Calculations on a (010) film of Y2ScRh3 (about 14 Å thick ({110} on the underlying cubic axes), with Ir for the outermost Rh) with PBEsol yield a work function of 3.5 eV. Calculations on the (110) orthorhombic Mo3TaTi surface in Fmm2 (10.4 Å thick film) with HSE06 yield a work function of 3.9 eV. Calculations on the (001) tetragonal AlCo8 surface in I4/mmm (3.5 Å thick film) with PBEsol yield a work function of 4.6 eV. With r2SCAN, we obtain for the (110) inverse Heusler CoFe2Ge surface (8.0 Å thick film) a work function of 4.6 eV. Calculations on the (001) tetragonal Al2Cr surface in I4_1/amd (11.5 Å thick film) with LDA yield a work function of 4.5 eV. With PBEsol, we obtain for the (100) tetragonal AgAuGe2La surface in I-4m2 (6.5 Å thick film) a work function of 4.0 eV. With BEEF-vdW, we obtain for the (10-10) hexagonal AgBiCa surface in P6_3mc (8.3 Å thick film) a work function of 4.3 eV. Calculations on a two-dimensional structure of monoclinic GeNb4Se8 in C2/m (layer number N = 1) with r²SCAN+rVV10 yield a work function of 5.7 eV. Calculations on the (11-20) rhombohedral As2In5Sb3 surface in R-3m (4.1 Å thick film) with PBEsol yield a work function of 4.5 eV. Calculations on the (010) orthorhombic Sn2Ti surface in Fddd (7.3 Å thick film) with PBEsol yield a work function of 4.1 eV. With vdW-DF-C09, we obtain for a two-dimensional structure of rhombohedral BNbSe in R-3m (N = 2 layers) a work function of 5.1 eV. With HSE06, we obtain for the (001) orthorhombic Ag2Cu surface in Fmmm (16.4 Å thick film) (remark: doubtful) a work function of 4.1 eV. Calculations on the (11-20) surface of Ti3TaAl2C2 in P3m1 (6.1 Å film) with HSE06 yield a work function of 3.3 eV. With PBEsol, we obtain for the (10-10) surface of BaRh2In in R-3m (5.3 Å film) a work function of 2.8 eV. Calculations on the (110) tetragonal AgFeSc2 surface in P4/mmm (8.8 Å thick film) with LDA (remark: doubtful) yield a work function of 4.0 eV. With optB88-vdW, we obtain for the (001) monoclinic C2OTi4 surface in C2/m (13.9 Å thick film) a work function of 4.2 eV. With HSE06, we obtain for the (100) surface of Pd5Au in C2/m (11.3 Å film) a work function of 5.4 eV. With HSE06, we obtain for the (100) tetragonal CuLaNiSi2 surface in P4/nmm (8.2 Å thick film) a work function of 3.9 eV. With WC, we obtain for the (001) orthorhombic CoMo5Ta6 surface in Immm (6.7 Å thick film) a work function of 4.6 eV. With r2SCAN, we obtain for the (111) cubic Al2BIr6 surface in Fm-3m (18.1 Å thick film) a work function of 5.4 eV. Calculations on the (100) tetragonal CrKNa2O4 surface in I-42m (8.6 Å thick film) with PBEsol yield a work function of 3.3 eV. With HSE06, we obtain for the (100) tetragonal CuInPd2 surface in I4/mmm (8.1 Å thick film) a work function of 4.3 eV. Calculations on the (001) orthorhombic AsTi2 surface in Pnma (8.1 Å thick film) with r2SCAN yield a work function of 4.0 eV. With HSE06, we obtain for the (001) orthorhombic RhTa surface in Pmma (4.8 Å thick film) (remark: doubtful) a work function of 4.8 eV.